First-principles data

PET-OMat-S (machine-learned potential) run on Ru4GeSi [P-6m2] finished: formation enthalpy = 0.0 eV atom⁻¹
MACE-MPA-0 (machine-learned potential) run on C5NbSi4 [No. 44] (remark: without LO-TO splitting) finished: top zone-centre optical mode = 704 cm^-1